First-principles data

| Compound | Symmetry | Case | Functional | Result |
|---|---|---|---|---|
| IrDyGe | Pnma | - | DFT-PBEsol | logarithmic average phonon frequency ω$_{log}$ 11.4 meV; twice the first moment of the Eliashberg function α²F(ω) 73 meV² |
| ZrNbC2 | R-3m | spin-orbit: if heavy | DFT-r2SCAN | logarithmic average phonon frequency ω$_{log}$ 32.3 meV; intrinsic London penetration depth from r²SCAN, with any correction for spin-orbit coupling 44 nm; intrinsic coherence length ξ$_0$ (r²SCAN, SOC-corrected where applicable) 88 nm; r2SCAN Fermi-surface spread of the superconducting gap Δ$_k$, including any spin-orbit correction 32 %; λ⟨ω²⟩ (r2SCAN, with any SOC correction) 1287 meV² |
| MoNb$_3$Se$_8$ | Pm | - | DFT-PBEsol | logarithmic average phonon frequency ω$_{log}$ 12.3 meV; London magnetic penetration depth of the defect-free crystal 127 nm; coherence length ξ of the defect-free superconductor 11 nm; Fermi-surface variation of the superconducting energy gap Δ 124 %; twice the first moment of the Eliashberg function α²F(ω) 317 meV² |
| ordered Zr$_{0.5}$Ti$_{0.5}$N | R$\bar{3}$m | - | DFT-PBEsol | logarithmic average phonon frequency ω$_{log}$ 32.8 meV; London magnetic penetration depth of the defect-free crystal 34 nm; coherence length ξ of the defect-free superconductor 74 nm; Fermi-surface variation of the superconducting energy gap Δ 39 %; twice the first moment of the Eliashberg function α²F(ω) 1144 meV² |